First-principles data

According to r²SCAN-D4/SMD//B3LYP-D4, aqueous Si-N scission with the HF/H₃O⁺ pair as the etchant (Si(CH₃)₃-NHSiH₃ cluster for SiCN) (extra explicit H2O: 3, etchant: 1 mol/L, preassociated, pathway: direct, no adduct) (remark: this method missed its lab check) has a Gibbs energy of the reactant complex relative to the separated reactants (25 °C) of -3.3 kJ/mol, a Gibbs energy of the transition state relative to the separated reactants (Si-F forms, Si-N breaks and H transfer, 25 °C) of 24.9 kJ/mol and a Gibbs energy of the product complex relative to the separated reactants (25 °C) of -58.8 kJ/mol.
According to r²SCAN-D4//ωB97X-D3(BJ), gaseous IrCp(C2H4)(CO) (name: carbonyl(cyclopentadienyl)(ethylene)iridium) (remark: not checked against measurements; the ion is at best metastable) has an anion vertical detachment energy of 0.80 eV.
At the DFT-r2SCAN level, an In atom (bonded to 4 O and 1 H; to 5 O without the defect; 2.11 Å from the defect) at an O vacancy holding two H (charge +2; as one H on metal and a hydroxyl; the missing O was bonded to 1 In and 3 Zn; nearest metals Zn at 1.9 Å, Zn at 2.2 Å, In at 2.3 Å, Zn at 2.8 Å and Zn at 3.1 Å) in amorphous InZnO_x (In/Zn = 1/5) (remark: such values missed their lab check, which had only other elements; a learned potential made the glass) shows a quadrupole coupling C_Q of ¹¹⁵In of 203 MHz and a field-gradient asymmetry η of 0.40.
According to scalar-relativistic LDA, a free pair of neutral molybdenum and gold atoms (lowest electronic state found, relative to the separated-atom limit) (remark: not checked against measurements) has an interaction energy (2.4 Å apart) of -2.988 eV.
According to harmonic transition-state theory on optB88-vdW//rev-vdW-DF2, the reaction Al(CH3)3F* → Al(CH3)3* + F* on Al/Ir-terminated IrAl(110) (remark: the same calculation in rev-vdW-DF2 missed its lab check on barriers; a bond is so stretched that an adsorbate may be little more than its pieces) has a log10 of the backward rate constant in s⁻¹ (300 °C, per site at unit coverages) of 0.7.
At the DFT-PBEsol level, the band of the Si-H stretch of SiH bonded to two Cl and Ge (one mode per cell) at the reacting site after the step SiH2Cl2(g) → SiHCl2* + H* (at the two atoms of one dimer (bare Si and bare Ge)) on (2×1) reconstruction of clean Si(001) (simulation cell of 2.4 nm²) (remark: the product may have lower forms) shows a mean length of the stretching bonds of 1.496 Å.
At the DFT-r2SCAN level, an O atom (bonded to 2 In, 1 Ga and 1 Zn; 3.26 Å from the defect) at an O vacancy (charge +2; the missing O was bonded to 1 In, 1 Ga and 1 Zn; nearest metals Zn at 2.0 Å, In at 2.3 Å, Ga at 2.9 Å, Zn at 3.2 Å and Ga at 3.3 Å) in InGaZnO₄ in a low-density amorphous state at 4.75 g/cm³ (remark: such values missed their lab check; a learned potential made the glass; the sign means little, as η is near 1) shows a quadrupole coupling C_Q of ¹⁷O of 1.43 MHz and a field-gradient asymmetry η of 0.96.
According to TASK on r²SCAN geometries, GaN (space group P63mc) doped with 2.7×10²¹ cm⁻³ Sn (6.25% of the Ga sublattice) (periodic neutral impurities, r2SCAN lattice of the undoped host, spin-orbit coupling neglected) (remark: the same calculation in HSE06 missed its lab check; the mass is rough, as the band is strongly mixed) has an optical effective mass of the electrons of 0.713 m_e and a unscreened plasma energy of 2.30 eV.
At the transition-state theory on ωB97M-V//PBE0-D3(BJ) level, the gas-phase reaction TiCl3(NEt2) → TiCl3(NHEt) + C2H4 (remark: not checked against measurements) shows a log10 of the high-pressure rate constant in s⁻¹ (200 °C) of -19.1, a log10 of the high-pressure rate constant in s⁻¹ (300 °C) of -13.3 and a log10 of the high-pressure rate constant in s⁻¹ (400 °C) of -9.2.
According to HSE06 on r²SCAN geometries, an O atom (bonded to 3 Ga; to 4 Ga without the defect; 2.69 Å from the defect) at an O vacancy (charge +2; the missing O was bonded to 4 Ga; nearest metals Ga at 1.9 Å, Ga at 2.1 Å, Ga at 2.4 Å, Ga at 2.6 Å and Ga at 3.1 Å) in am-Ga₂O₃ (remark: such values missed their lab check; a learned potential made the glass) has a quadrupole coupling C_Q of ¹⁷O of 5.53 MHz.
According to r²SCAN with semicore states, an O atom (bonded to 4 In at 2.12 to 2.26 Å) in am-In₂O₃ (melt-quench model no. 1, without defects) (remark: such values missed their lab check; a learned potential made the glass) has a quadrupole coupling C_Q of ¹⁷O of 3.97 MHz.
At the ωB97X-D3(BJ) level, gaseous GeH2(iBu)⁺ (singlet, cation of: dihydrido(isobutyl)germanium) shows a zero-point energy of 3.758 eV.
According to r²SCAN ΔSCF on r²SCAN+rVV10 geometries, a Br atom (in Br2HHfO; bonded to Hf; one of 2 alike) of the adsorbed product of the step O-HfBr3* + H2O → O-HfBr2(OH)* + HBr (earlier: HfBr4 binds at O-H and loses Br as HBr) on α-cristobalite SiO2(101) with 4.9 single silanols per nm² (coverage 0.61 per nm²) (remark: its lab check passed, but had no case like this; the product may have lower forms) has a core-level Br 3d5/2 binding energy (from the vacuum level of the adsorbate-free surface, calibrated to one measured line) of 74.49 eV.
At the CCSD(T)//ωB97X-D3(BJ) level, the gas-phase dissociative ionization e⁻ + SiH2(thf) → SiH(thf)⁺ + H + 2 e⁻ (thf: tetrahydrofuran) (remark: not checked against measurements) shows a thermochemical threshold energy at 0 K of 8.92 eV.
At the DFT-r2SCAN level, In-for-Ta substitution in amorphous Ru₅₀Ta₅₀ (unweighted average over sites) (remark: not checked against measurements; a learned potential made the glass; only 2 sites gave a value) shows a substitution energy (against bulk In and bulk Ta) of 0.72 eV.
According to LAK, hexagonal B2 Lu1 Rh3 (space group P6/mmm, no. 191) (r2SCAN-relaxed structure) has a mean Fermi velocity of 6.15 ×10⁵ m/s.
According to r²SCAN+rVV10 with HSE06 band edges, interstitial Zn in 2H-MoTe2 (space group P63/mmc) (with the pure elements as reservoirs) (remark: a lower state may be missing; not checked against measurements) has a formation energy with Fermi level in mid gap of 1.34 eV and a most stable charge with Fermi level in mid gap of 1 e.
At the r²SCAN on r²SCAN+rVV10 geometries level, a surface Si atom (bonded to 4 Ni, and to Ga of the adsorbate; 0.1 Å above the adsorbate-free surface's top heavy atom) beside reacted GaMe3 (split into CH3Ga (on Ni and Si) and 2 × CH3 (on Si)) on bare NiSi(010), in the setting Pnma, whose b is the shortest axis (coverage 0.89 per nm²) (remark: the thin slab distorts; the surface is metastable, as it has a lower form; other products may be lower) shows a Bader charge of Si (ground state) of 0.27 e and a Bader charge of Si (with the core hole, counting its charge) of -0.45 e.
At the optB88-vdW//rev-vdW-DF2 level, the reaction MoCp(CO)* → Mo(CO)* + (Cp)* on Mo(110) (remark: this method puts whole depositions too far uphill; close to its periodic image, so may depend on the cell's size) shows a reaction energy (each species adsorbed separately) of 0.27 eV.
According to optB88-vdW//rev-vdW-DF2, SiI₃N(CH₃)₂(ads) → SiI₂N(CH₃)₂(ads) + I(ads) on Si-terminated tetragonal WSi₂(112) (remark: the same calculation in rev-vdW-DF2 missed its lab check) has an activation barrier from the adsorbed reactant of 0.15 eV and an energy of the transition state relative to the gas-phase reactant of -1.15 eV.
According to r²SCAN+rVV10, the band of the O-H stretch of OH bonded to two Ta (the higher in wavenumber of 2 such; one mode per cell) on a-Ta₂O₅ (4.7 OH/nm²) (simulation cell of 1.3 nm²) (remark: one small patch, and a learned potential made the glass) has a mean length of the stretching bonds of 0.961 Å and a Cartesian force constant between the bond's two atoms (along the bond) of 49.7 eV/Å².
According to DFT-PBEsol, oxygen vacancy defect in an amorphous Al₂O₃ capacitor with top and bottom TiN(001) electrodes and 5.2 more oxygen atoms per nm² (at interface 2, 2.1 Å away from the last atomic plane of the electrode, bonded to 1×Al and 1×Ti, 8.6×10¹³ cm⁻²) (remark: one site in one model; not checked against measurements) has a formation energy at the electrode's Fermi level (against O2 molecules) of 4.60 eV, a scavenging energy to move this site's O into the electrode (negative if favourable) (between the electrode's inner atoms) of 6.15 eV and a scavenging energy to move this site's O into the electrode (negative if favourable) (in a vacancy of N that the electrode already has) of 0.10 eV.
According to HSE06 on r²SCAN geometries, a Ga atom (neighbours O at 1.80, 1.85 and 1.87 Å; H at 1.61 Å; nearest metal In at 3.02 Å; 1.61 Å from the defect) at an O vacancy holding two H (charge 0; as two H on metals; the missing O was bonded to 1 In and 2 Ga; nearest metals Ga at 1.8 Å, In at 2.2 Å, Ga at 2.5 Å, Ga at 2.9 Å and Ga at 3.5 Å) in amorphous In-Ga oxide (In:Ga = 3:1) (remark: such values missed their lab check; a learned potential made the glass) has a quadrupole coupling C_Q of ⁷¹Ga of 14.2 MHz and a field-gradient asymmetry η of 0.69.
At the r²SCAN+rVV10 level, the reaction O-[C5H13O2Si]* + MoO2Cl2 → O-MoOCl2(O[C5H13O2Si])* at a full inhibitor layer of trimethoxy(propyl)silane (bound by Si(nPr)(OMe)3 + H* → SiC5H13O2* + CH4O; 2.3 per nm²) on hydroxylated monoclinic ZrO₂ (1̄11) surface with a bridging OH density of 4.5 nm⁻² (supercell area of 1.33 nm²) (remark: not checked against measurements; other bonds change too) shows a reaction energy (from the separated reactants to the adsorbed products) of -0.45 eV.
At the DFT-r2SCAN level, GaAs (space group F-43m) doped with Ge to 1.4×10²¹ cm⁻³ (6.25% substitution of As) (periodic neutral impurities, r2SCAN lattice of the undoped host, spin-orbit coupling neglected) (remark: not checked against measurements) shows a number of free holes per dopant of 1.
At the binary-encounter-Bethe (BEB) theory on Hartree-Fock orbitals with an ωB97M-V threshold level, gaseous AlCpH2 (name: (cyclopentadienyl)dihydridoaluminium) (remark: not checked against measurements) shows an electron-impact ionization rate coefficient (Maxwellian electrons, kT = 2 eV) of 6e-16 m³/s, an electron-impact ionization rate coefficient (Maxwellian electrons, kT = 3 eV) of 4e-15 m³/s, an electron-impact ionization rate coefficient (Maxwellian electrons, kT = 5 eV) of 2.3e-14 m³/s and an electron-impact ionization rate coefficient (Maxwellian electrons, kT = 10 eV) of 1.1e-13 m³/s.
According to DFT-r2SCAN, a free-standing [100] NW (diameter 2.35 nm) of cubic Al (space group Fm3̄m, no. 225) (109 atoms in one repeat length) has a mean change in bond length on relaxing from the ideal cut of -0.2 % and a largest distance between nuclei across the wire of 23.0 Å.
According to LC-ωPBE-D3(BJ)/SMD//B3LYP-D4 with no outer waters, the aqueous conversion of [Cu(C2H3O2)2(H2O)3] (square pyramidal, doublet, ligand bound by 2 carboxyl O) to [Cu(C2H3O2)2(H2O)2] (square pyramidal, doublet, ligand bound by 3 carboxyl O) (balanced by liquid water; ligand, in any protonation state: acetate) (remark: not checked against measurements) has a standard Gibbs energy change at 25 °C of -5.0 kJ/mol.
According to r²SCAN+rVV10, the reaction B-O + NH3 → B-NH2 + H-O of one molecule with one B-O bond in BPSG oxide with atomic ratios B/Si = 3/14 and P/Si = 2/14 (simulation cell Si₂₈B₆P₄O₇₅) (at one 1.36 Å bond picked for a low product, with the attacked B bonded to 3 O, and the leaving O to 1 B and 1 Si at an angle of 149° to the bond, with the molecule beside it, before it reacts) (remark: the glass is a bond-switching model) has a Bader charge of the attacked B of 2.43 e, a Bader charge of the leaving O of -1.63 e, a Bader charge of the molecule's N of -1.37 e and a Bader charge of the transferred H of 0.47 e.
At the HSE06 on r²SCAN geometries level, an O atom (bonded to 2 Ga and 1 Zn; 2.57 Å from the defect) at an O vacancy holding two H (charge +2; as one H on metal and a hydroxyl; the missing O was bonded to 3 Ga; nearest metals Ga at 1.8 Å, Ga at 1.9 Å, Ga at 2.2 Å, Ga at 3.4 Å and Ga at 3.7 Å) in amorphous GaZnO_x (Ga/Zn = 5/1) (remark: such values missed their lab check; a learned potential made the glass) shows a quadrupole coupling C_Q of ¹⁷O of 4.83 MHz.
According to PBEsol + Landauer transport, the junction with 3.4 O atoms per nm² sandwiched between (001)-oriented C54 TiSi₂ electrodes (named from the bottom of the stack upward, close-packed rows mutually parallel, a and c taken as the shortest and longest axes) (remark: the same calculation in r2SCAN missed its lab check on sharp joins of pure metals; an idealized interface) has a specific resistance of 1.23 fΩ m², a mean electron reflection probability of 39.8 % and a Landauer conductance per area of 0.3237 ×10¹⁵ S/m².
At the r²SCAN+rVV10 with HSE06 band edges level, a Mo substitutional on Cd in wurtzite CdS (dopant-favourable growth limit, (Δμ_Mo, Δμ_Cd) = (0, -0.05) eV with respect to the elements) (remark: not checked against measurements) shows a formation energy with Fermi level at valence band top (charge +2) of -0.51 eV, a formation energy with Fermi level at valence band top (charge +1) of 0.89 eV and a formation energy with Fermi level in mid gap of 1.72 eV.